First-principles data

crystal & case & method & remark & core-level Si 2p3/2 binding energy (from the vacuum level of the adsorbate-free surface, calibrated to one measured line) [eV] & core-level Si 2p3/2 binding-energy shift (relative to the substrate's own line) [eV] \\
\hline
bare Si(100) in the p(2×2) buckled-dimer reconstruction & surface Si atom (bonded to 3 Si, and to C of the adsorbate; 0.5 Å below the adsorbate-free surface's top heavy atom) beside intact adsorbed W(CO)6, adsorbate coverage of 0.85 per nm² & HSE06 ΔSCF on r2SCAN+rVV10 geometries & its lab check passed, but had no case like this; at best metastable, as a reacted form is lower & 104.37 & 0.08 \\